| crystal | system | functional | remark | result |
|---|---|---|---|---|
| the aqueous cleavage of the Si-N bond of Si(NH2)F2-NHSiH3 (a cluster model of silicon nitride) by water (helped by H3PO4) | 3 further explicit waters, etchant at 1 mol/L, associative path | PBE0-D3(BJ)/SMD//B3LYP-D4 | this method missed its lab check; probably overstates the barrier, as another protonated group would leave first; ωB97M-V's Si-N barriers are far below those from measured etch rates | Gibbs free energy barrier at 25 °C (largest rise from the reactants or any preceding minimum) 60.3 kJ mol⁻¹; common logarithm of the transition-state theory (TST) rate per bond per second in 1 molar etchant at 25 °C 2.2 |
| the aqueous cleavage of the Ge-H bond of Ge(GeH3)(OH)2-H (a cluster model of germanium) by OH⁻ | 3 further explicit waters, etchant at 1 mol/L, associative path | PBE0-D3(BJ)/SMD//B3LYP-D4 | this method missed its lab check; ωB97M-V's barriers for Ge and SiGe are far above those from measured etch rates | Gibbs free energy barrier at 25 °C (largest rise from the reactants or any preceding minimum) 94.0 kJ mol⁻¹; common logarithm of the transition-state theory (TST) rate per bond per second in 1 molar etchant at 25 °C -3.7 |
| Ge-Ge scission by HF2⁻(aq) (Ge model cluster: GeH2F-GeH3) | associative pathway, 3 additional explicit waters, etchant concentration 1 mol/L | ωB97M-V/C-PCM//B3LYP-D4 | this method missed its lab check; ωB97M-V's barriers for Ge and SiGe are far above those from measured etch rates | Gibbs free energy barrier at 25 °C (largest rise from the reactants or any preceding minimum) 126.8 kJ mol⁻¹; common logarithm of the transition-state theory (TST) rate per bond per second in 1 molar etchant at 25 °C -9.4 |
| aqueous-phase reaction of HF plus HCl with the low-k SiCOH model cluster Si(CH3)(OH)2–OSiH3 that breaks the Si–O bond | 3 extra explicit H2O, [preassociated etchant] = 1 M, associative alternative to the lowest-energy path found | r2SCAN-D4/SMD//B3LYP-D4 | this method missed its lab check | Gibbs free energy barrier at 25 °C (largest rise from the reactants or any preceding minimum) 59.4 kJ mol⁻¹ |
| Si-N cleavage reaction in silicon nitride wet etching by aqueous HF2⁻ (model cluster Si(NHSiH3)F2-NHSiH3) | 3 extra explicit H2O, [etchant] = 1 M, associative alternative to the lowest pathway found | r2SCAN-D4/SMD//B3LYP-D4 | this method missed its lab check; ωB97M-V's Si-N barriers are far below those from measured etch rates | Gibbs free energy barrier at 25 °C (largest rise from the reactants or any preceding minimum) 29.2 kJ mol⁻¹ |
| aqueous cleavage of the Si-O bond of Si(CH3)2(OSi(CH3)3)-OSi(CH3)3 by acid hydrolysis with H3O⁺ | 3 additional explicit water molecules, 1 M etchant, direct pathway without adduct formation | PBE0-D3(BJ)/SMD//B3LYP-D4 | this method missed its lab check; the vibrations don't confirm a saddle; probably too high, as the hydronium must stay beside the bond | Gibbs free energy barrier at 25 °C (largest rise from the reactants or any preceding minimum) 91.5 kJ mol⁻¹; common logarithm of the transition-state theory (TST) rate per bond per second in 1 molar etchant at 25 °C -3.2 |
| aqueous H2O2 oxidation of the Si–H bond in the SiGeSn model cluster Si(SiH3)(SnH3)(OH)–H | 3 extra explicit waters, c(etchant) = 1 mol/L, oxidation in one step | PBE0-D3(BJ)/SMD//B3LYP-D4 | this method missed its lab check; B3LYP-D4 and ωB97M-V disagree, so the saddle may be misplaced; a lower path may exist | Gibbs free energy barrier at 25 °C (largest rise from the reactants or any preceding minimum) 123.4 kJ mol⁻¹; common logarithm of the transition-state theory (TST) rate per bond per second in 1 molar etchant at 25 °C -8.8 |
| Si–C bond cleavage by aqueous OH⁻ in the low-k organosilicate cluster model SiF3-CH3 | 1 further explicit water, etchant at 1 mol/L, associative path | r2SCAN-D4/SMD//B3LYP-D4 | this method missed its lab check; with so few waters the separated reactants lie too high, so the etchant seems too reactive | Gibbs free energy barrier at 25 °C (largest rise from the reactants or any preceding minimum) 129.8 kJ mol⁻¹; common logarithm of the transition-state theory (TST) rate per bond per second in 1 molar etchant at 25 °C -9.9 |
| the aqueous cleavage of the Ge-Ge bond of GeH(GeH3)(OH)-GeH3 (a cluster model of germanium) by OH⁻ | 3 further explicit waters, etchant at 1 mol/L, associative path | LC-ωPBE-D3(BJ)/SMD//B3LYP-D4 | this method missed its lab check; ωB97M-V's barriers for Ge and SiGe are far above those from measured etch rates | Gibbs free energy barrier at 25 °C (largest rise from the reactants or any preceding minimum) 89.6 kJ mol⁻¹; common logarithm of the transition-state theory (TST) rate per bond per second in 1 molar etchant at 25 °C -2.9 |
| Ge(SiH3)3-H + HF (Ge-H cleavage in water, SiGe cluster model) | 3 additional explicit water molecules, 1 M etchant, direct pathway without adduct formation | DLPNO-CCSD(T)/CBS//B3LYP-D4 plus ωB97M-V/SMD solvation | this method missed its lab check; ωB97M-V's barriers for Ge and SiGe are far above those from measured etch rates | Gibbs free energy barrier at 25 °C (largest rise from the reactants or any preceding minimum) 168.4 kJ mol⁻¹; common logarithm of the transition-state theory (TST) rate per bond per second in 1 molar etchant at 25 °C -16.7 |
| the aqueous cleavage of the Si-Br bond of Si(SiH3)3-Br (a cluster model of silicon after a halogen's etch) by water | 3 further explicit waters, in pure water, associative path | LC-ωPBE-D3(BJ)/SMD//B3LYP-D4 | this method missed its lab check; rough, as its top isn't a saddle | Gibbs free energy barrier at 25 °C (largest rise from the reactants or any preceding minimum) 24.1 kJ mol⁻¹; log10 k (Eyring, per bond, k in s⁻¹, 25 °C, pure water) 8.6 |
| Zn–O bond scission in Zn(OH)(H2O)2–OIn(OH)2(H2O) by the HF2⁻ ion in water (cluster model of In-, Ga-, Zn- or Sn-based oxides like IGZO or ITO) | 3 additional explicit water molecules, 1 M etchant, pathway in which the metal first binds the incoming group | ωB97M-V/SMD//B3LYP-D4 | this method missed its lab check; the metal has fewer neighbors than in many solids, so may react far more easily than its film; the metal may hold too few waters; ωB97M-V's barriers on metals are below measured ones; forms with a further bridge, which can be much lower, were left out | Gibbs free energy barrier at 25 °C (largest rise from the reactants or any preceding minimum) 36.4 kJ mol⁻¹; common logarithm of the transition-state theory (TST) rate per bond per second in 1 molar etchant at 25 °C 6.4 |
| the aqueous cleavage of the Ge-H bond of GeH(GeH3)(OH)-H (a cluster model of germanium) by water | 3 further explicit waters, in pure water, direct path with no adduct | r2SCAN-D4/SMD//B3LYP-D4 | this method missed its lab check; ωB97M-V's barriers for Ge and SiGe are far above those from measured etch rates | Gibbs free energy barrier at 25 °C (largest rise from the reactants or any preceding minimum) 137.0 kJ mol⁻¹; log10 k (Eyring, per bond, k in s⁻¹, 25 °C, pure water) -11.2 |
| aqueous-phase water attack that cleaves the Si-O bond of a low-k carbon-doped oxide model (the Si(CH3)3-OSiH3 cluster) | in neat water with 3 additional explicit waters, direct route without adduct formation | PBE0-D3(BJ)/SMD//B3LYP-D4 | this method missed its lab check | Gibbs free energy barrier at 25 °C (largest rise from the reactants or any preceding minimum) 147.3 kJ mol⁻¹; log10 k (Eyring, per bond, k in s⁻¹, 25 °C, pure water) -13.0 |
| the aqueous cleavage of the Si-O bond of Si(OSiH3)F2-OSiH3 (a cluster model of SiO2) by OH⁻ with N(CH3)4⁺ | 3 further explicit waters, etchant at 1 mol/L, its parts already together, an alternative to the lowest path found, associative path | r2SCAN-D4/SMD//B3LYP-D4 | this method missed its lab check | Gibbs free energy barrier at 25 °C (largest rise from the reactants or any preceding minimum) 56.1 kJ mol⁻¹ |
| wet-etch reaction in which aqueous F⁻ breaks the Si-Si bond of silicon modeled as a SiH2(OH)-Si(OH)3 cluster | associative pathway, 3 additional explicit waters, etchant concentration 1 mol/L | ωB97M-V/SMD//B3LYP-D4 | this method missed its lab check | Gibbs free energy barrier at 25 °C (largest rise from the reactants or any preceding minimum) 67.2 kJ mol⁻¹; common logarithm of the transition-state theory (TST) rate per bond per second in 1 molar etchant at 25 °C 1.0; common logarithm of the per-bond second-order rate constant k2 in L mol⁻¹ s⁻¹ (Eyring theory, 25 °C, infinite dilution) 1.0 |
| aqueous cleavage of the Si-Si bond of Si(OSiH3)(SiH3)(OH)-SiH3 (a cluster model of silicon with oxygen) by HF2⁻ | associative pathway, 3 additional explicit waters, etchant concentration 1 mol/L | PBE0-D3(BJ)/SMD//B3LYP-D4 | this method missed its lab check | Gibbs free energy barrier at 25 °C (largest rise from the reactants or any preceding minimum) 55.8 kJ mol⁻¹; common logarithm of the transition-state theory (TST) rate per bond per second in 1 molar etchant at 25 °C 3.0 |
| Si-C bond breaking by aqueous F⁻/NH4⁺ etchant in the Si(OH)3-CH3 cluster model of low-k carbon-doped oxide | 3 further explicit waters, etchant at 1 mol/L, its parts already together, an alternative to the lowest path found, dissociative path | LC-ωPBE-D3(BJ)/SMD//B3LYP-D4 | this method missed its lab check; rough, as a constrained structure stands in for a saddle | Gibbs free energy barrier at 25 °C (largest rise from the reactants or any preceding minimum) 200.4 kJ mol⁻¹ |
| TiF3–OTi(OH)3 + H3O⁺(aq) (Ti–O acid hydrolysis, TiO2 cluster model) | explicit solvation by 3 extra waters, 1 molar etchant, hydrolytic mechanism | LC-ωPBE-D3(BJ)/SMD//B3LYP-D4 | this method missed its lab check; probably too high, as the hydronium must stay beside the bond; the metal has fewer neighbors than in many solids, so may react far more easily than its film; the metal may hold too few waters; ωB97M-V's barriers on metals are below measured ones; forms with a further bridge, which can be much lower, were left out | Gibbs free energy barrier at 25 °C (largest rise from the reactants or any preceding minimum) 51.1 kJ mol⁻¹; common logarithm of the transition-state theory (TST) rate per bond per second in 1 molar etchant at 25 °C 3.8 |
| Ge–Si oxidation reaction between HO2⁻ and the Ge(SiH3)(OH)2–SiH3 molecular cluster model of SiGe in aqueous solution | no further explicit waters, etchant at 1 mol/L, an alternative to the lowest path found, multistep oxidation | PBE0-D3(BJ)/SMD//B3LYP-D4 | this method missed its lab check; with so few waters the separated reactants lie too high, so the etchant seems too reactive; ωB97M-V's barriers for Ge and SiGe are far above those from measured etch rates | Gibbs free energy barrier at 25 °C (largest rise from the reactants or any preceding minimum) 19.4 kJ mol⁻¹ |
| Si–O bond cleavage in SiF3-OSi(OH)3 (a cluster model of SiO2) by aqueous NH2OH attacking through its O atom | 3 extra explicit H2O, [etchant] = 1 M, associative alternative to the lowest pathway found | ωB97M-V/SMD//B3LYP-D4 | this method missed its lab check | Gibbs free energy barrier at 25 °C (largest rise from the reactants or any preceding minimum) 51.9 kJ mol⁻¹ |
| aqueous cleavage of the Ga-O bond of [Ga(OH)3-OSi(OH)3]⁻ (a cluster model of a silicate of Ga) by HF with H3O⁺ | pathway with the new ligand coordinating to the metal first, 3 additional explicit waters, preformed etchant complex at 1 mol/L | r2SCAN-D4/SMD//B3LYP-D4 | this method missed its lab check; the metal has fewer neighbors than in many solids, so may react far more easily than its film; the metal may hold too few waters; ωB97M-V's barriers on metals are below measured ones; forms with a further bridge, which can be much lower, were left out | Gibbs free energy barrier at 25 °C (largest rise from the reactants or any preceding minimum) 25.9 kJ mol⁻¹; log10 k (Eyring, per bond, k in s⁻¹, 25 °C, 1 M preassociated etchant) 8.3 |
| silicon–oxygen bond rupture by HF together with a second HF in water for the Si(CH3)(OH)2–OSiH3 cluster representing a low-k organosilicate | 3 extra explicit H2O, [preassociated etchant] = 1 M, associative alternative to the lowest-energy path found | ωB97M-V/SMD//B3LYP-D4 | this method missed its lab check | Gibbs free energy barrier at 25 °C (largest rise from the reactants or any preceding minimum) 73.7 kJ mol⁻¹ |
| the aqueous cleavage of the Sn-O bond of Sn(OH)3-OGa(OH)2(H2O) (a cluster model of an oxide of In, Ga, Zn or Sn, such as IGZO or ITO) by OH⁻ | 3 further explicit waters, etchant at 1 mol/L, hydrolysis | ωB97M-V/SMD//B3LYP-D4 | this method missed its lab check; the metal has fewer neighbors than in many solids, so may react far more easily than its film; the metal may hold too few waters; ωB97M-V's barriers on metals are below measured ones; forms with a further bridge, which can be much lower, were left out | Gibbs free energy barrier at 25 °C (largest rise from the reactants or any preceding minimum) 46.0 kJ mol⁻¹; common logarithm of the transition-state theory (TST) rate per bond per second in 1 molar etchant at 25 °C 4.7 |
| aqueous-phase Si–N bond cleavage by H2O in the silicon nitride model cluster Si(OH)3-NHSiH3 | +3 explicit H2O, pure H2O, associative, not the lowest path found | DLPNO-CCSD(T)/CBS//B3LYP-D4 plus ωB97M-V/SMD solvation | this method missed its lab check; ωB97M-V's Si-N barriers are far below those from measured etch rates | Gibbs free energy barrier at 25 °C (largest rise from the reactants or any preceding minimum) 102.4 kJ mol⁻¹ |
| Si–N scission of a water-solvated silicon nitride cluster (Si(NHSiH3)(NH2)2-NHSiH3) by HF in combination with the H3O⁺ cation | associative route in 1 M pre-associated etchant with 3 extra explicit solvent waters | ωB97M-V/C-PCM//B3LYP-D4 | this method missed its lab check; probably overstates the barrier, as another protonated group would leave first; ωB97M-V's Si-N barriers are far below those from measured etch rates | Gibbs free energy barrier at 25 °C (largest rise from the reactants or any preceding minimum) 60.6 kJ mol⁻¹; log10 k (Eyring, per bond, k in s⁻¹, 25 °C, 1 M preassociated etchant) 2.2 |
| aqueous oxidation of the Si-Si bond of SiH(OH)-SiH2 in the ring SiH(OH)(SiH2)4 (a cluster model of amorphous silicon) by H2O2 | 1 M etchant, +3 explicit H2O, multi-step oxidation | ωB97M-V/SMD//B3LYP-D4 | this method missed its lab check | Gibbs free energy barrier at 25 °C (largest rise from the reactants or any preceding minimum) 87.1 kJ mol⁻¹; common logarithm of the transition-state theory (TST) rate per bond per second in 1 molar etchant at 25 °C -2.5; common logarithm of the per-bond second-order rate constant k2 in L mol⁻¹ s⁻¹ (Eyring theory, 25 °C, infinite dilution) -2.5 |
| cleavage of the Ge–O bond by H3PO4 in water for the Ge(OH)3-OSi(OH)3 cluster model of oxidized SiGe | 3 extra explicit H2O, [etchant] = 1 M, associative alternative to the lowest pathway found | r2SCAN-D4/SMD//B3LYP-D4 | this method missed its lab check | Gibbs free energy barrier at 25 °C (largest rise from the reactants or any preceding minimum) 32.3 kJ mol⁻¹ |
| oxidative attack of H2O2 on the Ge–Si bond of the Ge(SiH3)(OH)2–SiH3 cluster model of SiGe in water | no further explicit waters, etchant at 1 mol/L, one-step oxidation | r2SCAN-D4/SMD//B3LYP-D4 | this method missed its lab check; B3LYP-D4 and ωB97M-V disagree, so the saddle may be misplaced; a lower path may exist; ωB97M-V's barriers for Ge and SiGe are far above those from measured etch rates | Gibbs free energy barrier at 25 °C (largest rise from the reactants or any preceding minimum) 88.9 kJ mol⁻¹; common logarithm of the transition-state theory (TST) rate per bond per second in 1 molar etchant at 25 °C -2.8 |
| rupture of the Si–O linkage of SiF3-OSi(OH)3 (a molecular model of SiO2) on attack by HF together with H3PO4 in water | associative route in 1 M pre-associated etchant with 3 extra explicit solvent waters | ωB97M-V/SMD//B3LYP-D4 | this method missed its lab check | Gibbs free energy barrier at 25 °C (largest rise from the reactants or any preceding minimum) 34.6 kJ mol⁻¹; log10 k (Eyring, per bond, k in s⁻¹, 25 °C, 1 M preassociated etchant) 6.7 |
| aqueous oxidation of the Si-Si bond of SiH(SiH3)2-SiH3 (a cluster model of silicon) by peracetic acid with HF | 3 additional explicit water molecules, 1 M preassociated etchant, single-step oxidation | PBE0-D3(BJ)/SMD//B3LYP-D4 | this method missed its lab check | Gibbs free energy barrier at 25 °C (largest rise from the reactants or any preceding minimum) 108.1 kJ mol⁻¹; log10 k (Eyring, per bond, k in s⁻¹, 25 °C, 1 M preassociated etchant) -6.1 |
| solution-phase oxidation by HO2⁻ of the Si–Si linkage in SiH(OH)2–SiH3 (a cluster mimicking silicon, with water as solvent) | 1 M etchant, +3 explicit H2O, multi-step oxidation | LC-ωPBE-D3(BJ)/SMD//B3LYP-D4 | this method missed its lab check | Gibbs free energy barrier at 25 °C (largest rise from the reactants or any preceding minimum) 51.1 kJ mol⁻¹; common logarithm of the transition-state theory (TST) rate per bond per second in 1 molar etchant at 25 °C 3.8 |